Relaxed structures from a DFT study of these cases:
- the reaction Sr* + PMe3(g) → Sr(PMe3)* at a top Sr atom (originally bonded to 7 F) on SrF2(111)
- the reaction Sr(PMe3)* + 2 F* → Sr vacancy + SrF2(PMe3)(g) at a top Sr atom (originally bonded to 7 F) on SrF2(111)
- the reaction Sr* + 2 F* → Sr vacancy + SrF2(g) at a top Sr atom (originally bonded to 7 F) on SrF2(111)
- the reaction Sr* + 2 F* + PMe3(g) → Sr vacancy + SrF2(PMe3)(g) at a top Sr atom (originally bonded to 7 F) on SrF2(111)
- the etch reaction SrF2(s) + PMe3(g) → SrF2(PMe3)(g) of bulk SrF2 (Fm-3m)
- a top Sr atom (originally bonded to 7 F) carrying 1 PMe3 on SrF2(111)

They can include metastable forms and reference structures, such as a clean host or a free molecule. Learned potentials proposed many of the starting structures, and made any amorphous part.

A slab (C3F54H9PSr27), relaxed in r2SCAN+rVV10 with the first 18 atoms held:
94
Lattice="12.2258 0 0 6.1129 10.5879 0 0 0 27.5" pbc="T T F"
F 2.039 3.528 6.001
F 6.114 3.528 6.001
F 10.19 3.528 6
F 4.077 7.057 6.001
F 8.152 7.057 6.001
F 12.227 7.057 6.001
F 6.114 10.587 6.001
F 10.19 10.587 6
F 14.265 10.586 6.001
Sr 4.076 2.352 6.808
Sr 8.152 2.352 6.808
Sr 12.227 2.352 6.808
Sr 6.114 5.881 6.809
Sr 10.189 5.881 6.808
Sr 14.265 5.881 6.808
Sr 8.152 9.41 6.808
Sr 12.227 9.41 6.808
Sr 16.302 9.41 6.809
F 2.04 1.174 7.649
F 6.114 1.175 7.649
F 10.189 1.176 7.656
F 4.076 4.706 7.651
F 8.153 4.704 7.655
F 12.227 4.704 7.655
F 6.113 8.234 7.651
F 10.19 8.234 7.65
F 14.265 8.234 7.652
F 4.076 2.354 9.282
F 8.15 2.352 9.286
F 12.227 2.352 9.285
F 6.115 5.881 9.285
F 10.19 5.883 9.286
F 14.262 5.881 9.287
F 8.15 9.409 9.283
F 12.229 9.41 9.284
F 16.301 9.412 9.287
Sr 2.039 1.176 10.123
Sr 6.113 1.175 10.125
Sr 10.188 1.184 10.137
Sr 4.075 4.707 10.126
Sr 8.157 4.702 10.137
Sr 12.221 4.702 10.139
Sr 6.113 8.233 10.125
Sr 10.19 8.234 10.127
Sr 14.265 8.234 10.128
F 0 -0.001 10.969
F 4.076 -0.001 10.965
F 8.153 0 10.975
F 2.039 3.529 10.973
F 6.111 3.53 10.971
F 10.189 3.53 10.98
F 4.077 7.058 10.975
F 8.15 7.058 10.975
F 12.229 7.058 10.979
F 2.049 1.171 12.596
F 6.103 1.17 12.596
F 10.19 1.18 12.625
F 4.073 4.711 12.605
F 8.149 4.705 12.62
F 12.228 4.701 12.624
F 6.109 8.233 12.605
F 10.19 8.248 12.6
F 14.271 8.236 12.611
Sr 4.078 0 13.444
Sr 8.15 0 13.444
Sr 2.042 3.528 13.444
Sr 6.106 3.53 13.44
Sr 8.151 7.061 13.447
Sr 6.121 10.583 13.433
Sr 10.186 3.539 13.507
Sr 4.077 7.059 13.452
Sr 12.228 7.061 13.45
F 10.189 5.933 14.249
F 8.089 2.327 14.26
F 12.28 2.312 14.272
F 4.075 2.353 14.269
F 6.11 5.884 14.269
F 14.267 5.882 14.273
F 8.151 9.413 14.266
F 12.23 9.414 14.271
F 16.309 9.416 14.282
H 10.358 0.649 16.279
H 8.717 1.185 16.643
P 10.236 3.057 16.674
C 9.765 1.3 16.924
H 12.574 2.534 16.943
C 11.857 3.11 17.529
H 8.114 3.78 17.594
H 12.211 4.141 17.577
C 9.153 3.863 17.916
H 9.895 0.983 17.962
H 9.399 4.924 17.98
H 11.804 2.704 18.542
H 9.255 3.413 18.907

A slab (C3F54H9PSr27), relaxed in r2SCAN+rVV10 with the first 18 atoms held:
94
Lattice="12.2258 0 0 6.1129 10.5879 0 0 0 27.5" pbc="T T F"
F 2.039 3.528 6.001
F 6.114 3.528 6.001
F 10.19 3.528 6
F 4.077 7.057 6.001
F 8.152 7.057 6.001
F 12.227 7.057 6.001
F 6.114 10.587 6.001
F 10.19 10.587 6
F 14.265 10.586 6.001
Sr 4.076 2.352 6.808
Sr 8.152 2.352 6.808
Sr 12.227 2.352 6.808
Sr 6.114 5.881 6.809
Sr 10.189 5.881 6.808
Sr 14.265 5.881 6.808
Sr 8.152 9.41 6.808
Sr 12.227 9.41 6.808
Sr 16.302 9.41 6.809
F 8.152 4.704 7.647
F 14.265 8.234 7.645
F 2.039 1.175 7.654
F 6.114 1.176 7.653
F 10.19 1.176 7.653
F 4.077 4.704 7.653
F 12.227 4.704 7.653
F 6.115 8.234 7.653
F 10.189 8.234 7.653
F 4.076 2.351 9.286
F 8.152 2.353 9.284
F 12.228 2.351 9.286
F 6.115 5.881 9.284
F 10.188 5.88 9.284
F 14.265 5.877 9.284
F 8.152 9.411 9.285
F 12.224 9.412 9.284
F 16.305 9.412 9.284
Sr 2.039 1.175 10.132
Sr 6.112 1.18 10.133
Sr 10.191 1.18 10.133
Sr 4.079 4.701 10.133
Sr 8.152 4.705 10.124
Sr 12.224 4.7 10.133
Sr 6.119 8.233 10.133
Sr 10.185 8.233 10.132
Sr 14.265 8.234 10.111
F 0.004 0 10.979
F 4.074 0 10.979
F 2.039 3.525 10.979
F 6.117 3.529 10.984
F 10.187 3.53 10.984
F 4.076 7.058 10.962
F 8.152 7.055 10.984
F 12.227 7.057 10.962
F 14.265 10.586 10.962
F 2.039 1.176 12.62
F 6.108 1.179 12.61
F 10.195 1.179 12.61
F 4.077 4.698 12.61
F 8.152 4.705 12.586
F 12.226 4.698 12.61
F 6.12 8.238 12.61
F 10.183 8.237 12.61
F 14.265 8.233 12.583
Sr 12.242 7.066 13.428
Sr 16.288 7.066 13.428
Sr 14.265 10.57 13.428
Sr 0.001 -0.001 13.454
Sr 4.077 -0.001 13.454
Sr 2.039 3.529 13.454
Sr 6.138 3.541 13.476
Sr 10.166 3.542 13.477
Sr 8.152 7.032 13.475
F 8.152 2.262 14.268
F 4.086 2.358 14.284
F 12.217 2.358 14.284
F 6.037 5.925 14.269
F 10.266 5.925 14.269
F 14.265 5.885 14.264
F 8.152 9.4 14.284
F 12.23 9.409 14.264
F 16.3 9.409 14.265
P 8.153 4.705 16.151
H 6.699 2.842 16.711
H 9.607 2.841 16.709
H 5.81 4.378 16.7
H 10.498 4.376 16.69
H 7.264 6.901 16.68
H 9.039 6.904 16.674
C 6.741 3.894 17.003
C 9.568 3.894 16.998
C 8.154 6.344 16.982
H 6.824 3.95 18.092
H 9.49 3.953 18.087
H 8.158 6.259 18.072

A slab (C3F54H9PSr27), relaxed in r2SCAN+rVV10 with the first 18 atoms held:
94
Lattice="12.2258 0 0 6.1129 10.5879 0 0 0 27.5" pbc="T T F"
F 2.039 3.528 6.001
F 6.114 3.528 6.001
F 10.19 3.528 6
F 4.077 7.057 6.001
F 8.152 7.057 6.001
F 12.227 7.057 6.001
F 6.114 10.587 6.001
F 10.19 10.587 6
F 14.265 10.586 6.001
Sr 4.076 2.352 6.808
Sr 8.152 2.352 6.808
Sr 12.227 2.352 6.808
Sr 6.114 5.881 6.809
Sr 10.189 5.881 6.808
Sr 14.265 5.881 6.808
Sr 8.152 9.41 6.808
Sr 12.227 9.41 6.808
Sr 16.302 9.41 6.809
F 10.19 1.175 7.648
F 4.077 4.705 7.645
F 2.039 1.174 7.653
F 6.115 1.174 7.653
F 8.153 4.704 7.653
F 12.226 4.704 7.653
F 6.114 8.235 7.653
F 10.189 8.234 7.654
F 14.264 8.235 7.653
F 4.077 2.348 9.284
F 8.153 2.351 9.284
F 12.226 2.351 9.284
F 6.117 5.883 9.284
F 10.19 5.882 9.285
F 14.261 5.883 9.284
F 8.153 9.409 9.286
F 12.226 9.41 9.286
F 16.302 9.411 9.284
Sr 2.036 1.171 10.133
Sr 6.118 1.171 10.133
Sr 10.19 1.175 10.124
Sr 4.077 4.705 10.111
Sr 8.157 4.704 10.132
Sr 12.223 4.704 10.132
Sr 6.116 8.238 10.134
Sr 10.19 8.234 10.133
Sr 14.263 8.239 10.134
F -0.001 0 10.985
F 8.155 0 10.985
F 2.039 3.528 10.96
F 6.114 3.528 10.96
F 10.19 3.526 10.982
F 4.077 7.057 10.963
F 8.154 7.058 10.98
F 12.224 7.059 10.98
F 10.19 10.584 10.978
F 2.039 1.168 12.609
F 6.115 1.168 12.61
F 10.19 1.176 12.585
F 4.077 4.705 12.582
F 8.158 4.708 12.609
F 12.221 4.708 12.609
F 6.121 8.237 12.61
F 10.189 8.234 12.621
F 14.258 8.237 12.61
Sr 2.054 3.537 13.427
Sr 6.099 3.536 13.427
Sr 4.076 7.041 13.429
Sr 4.077 -0.001 13.454
Sr 8.176 0.012 13.478
Sr 12.203 0.012 13.478
Sr 10.189 3.505 13.471
Sr 8.152 7.058 13.456
Sr 12.227 7.058 13.456
F 4.077 2.355 14.262
F 8.075 2.397 14.267
F 12.305 2.396 14.266
F 6.111 5.879 14.264
F 10.19 5.87 14.284
F 14.268 5.878 14.263
F 16.303 9.322 14.268
F 8.142 9.416 14.285
F 12.238 9.416 14.285
P 10.194 1.213 16.152
H 9.313 3.434 16.598
H 11.089 3.43 16.587
H 7.855 0.915 16.73
H 12.542 0.906 16.693
H 14.851 9.966 16.792
H 17.765 9.96 16.771
C 10.202 2.885 16.918
C 8.786 0.44 17.045
C 11.613 0.435 17.023
H 10.209 2.842 18.01
H 8.878 0.536 18.13
H 11.54 0.532 18.109

A slab (C3F54H9PSr27), relaxed in r2SCAN+rVV10 with the first 18 atoms held:
94
Lattice="12.2258 0 0 6.1129 10.5879 0 0 0 27.5" pbc="T T F"
F 2.039 3.528 6.001
F 6.114 3.528 6.001
F 10.19 3.528 6
F 4.077 7.057 6.001
F 8.152 7.057 6.001
F 12.227 7.057 6.001
F 6.114 10.587 6.001
F 10.19 10.587 6
F 14.265 10.586 6.001
Sr 4.076 2.352 6.808
Sr 8.152 2.352 6.808
Sr 12.227 2.352 6.808
Sr 6.114 5.881 6.809
Sr 10.189 5.881 6.808
Sr 14.265 5.881 6.808
Sr 8.152 9.41 6.808
Sr 12.227 9.41 6.808
Sr 16.302 9.41 6.809
F 10.189 1.175 7.648
F 4.076 4.705 7.645
F 2.038 1.174 7.652
F 6.115 1.174 7.653
F 8.153 4.704 7.653
F 12.226 4.704 7.653
F 6.114 8.235 7.653
F 10.189 8.234 7.654
F 14.264 8.234 7.653
F 4.077 2.348 9.283
F 8.152 2.352 9.284
F 12.226 2.351 9.284
F 6.118 5.883 9.283
F 10.189 5.882 9.285
F 14.262 5.883 9.284
F 8.153 9.41 9.285
F 12.226 9.41 9.285
F 16.302 9.411 9.284
Sr 2.036 1.171 10.132
Sr 6.117 1.171 10.133
Sr 10.189 1.176 10.124
Sr 4.077 4.704 10.111
Sr 8.157 4.704 10.133
Sr 12.222 4.704 10.132
Sr 6.116 8.238 10.132
Sr 10.189 8.234 10.133
Sr 14.262 8.239 10.132
F 8.154 0 10.985
F 12.224 0.001 10.982
F 2.039 3.528 10.961
F 6.115 3.528 10.963
F 10.189 3.526 10.984
F 4.077 7.057 10.96
F 8.154 7.059 10.979
F 12.224 7.059 10.978
F 10.189 10.584 10.98
F 2.039 1.169 12.609
F 6.114 1.168 12.611
F 10.188 1.176 12.586
F 4.079 4.704 12.581
F 8.158 4.709 12.611
F 12.221 4.708 12.609
F 6.12 8.237 12.608
F 10.188 8.234 12.621
F 14.258 8.237 12.609
Sr 2.055 3.537 13.426
Sr 6.102 3.535 13.43
Sr 4.076 7.039 13.426
Sr 4.076 0 13.456
Sr 8.175 0.013 13.477
Sr 12.205 0.013 13.472
Sr 10.189 3.501 13.477
Sr 8.151 7.058 13.456
Sr 12.227 7.057 13.454
F 4.077 2.356 14.264
F 8.078 2.395 14.27
F 12.305 2.396 14.265
F 6.11 5.878 14.265
F 10.189 5.87 14.284
F 14.269 5.879 14.262
F 16.302 9.32 14.264
F 8.141 9.417 14.285
F 12.236 9.416 14.284
P 10.233 1.148 16.162
H 12.598 0.808 16.621
H 17.823 9.858 16.621
H 11.144 3.327 16.725
H 14.913 9.858 16.717
H 7.909 0.803 16.778
H 9.371 3.332 16.781
C 11.677 0.315 16.94
C 8.85 0.313 17.038
C 10.265 2.761 17.042
H 11.631 0.341 18.032
H 8.968 0.339 18.125
H 10.299 2.644 18.128

A molecule (C3F2H9PSr), relaxed in r2SCAN+rVV10:
16
C3F2H9PSr
Sr -2.87 1.305 0.429
F -4.291 1.268 -1.156
F -1.166 2.622 0.587
P -0.202 -0.308 0.142
C 0.377 -2.025 -0.126
C 0.509 0.565 -1.298
C 0.901 0.273 1.478
H -0.125 -2.453 -0.995
H 1.456 -2.058 -0.289
H 0.132 -2.641 0.74
H 0.345 1.633 -1.15
H 0.009 0.254 -2.216
H 1.58 0.365 -1.391
H 1.951 0.109 1.223
H 0.714 1.339 1.612
H 0.679 -0.249 2.41

A molecule (C3F2H9PSr), relaxed in r2SCAN+rVV10:
16
C3F2H9PSr
Sr 0.306 -2.553 -1.872
F -1.561 -1.473 -1.99
F 0.587 -4.456 -0.964
P 0.398 0.005 -0.071
C -1 -0.406 1.032
C -0.321 1.37 -1.05
C 1.533 0.891 1.062
H -1.801 -0.81 0.412
H -1.356 0.479 1.564
H -0.7 -1.161 1.76
H -0.731 2.148 -0.403
H -1.112 0.943 -1.667
H 0.436 1.814 -1.698
H 2.363 1.319 0.5
H 1.015 1.694 1.592
H 1.944 0.195 1.793
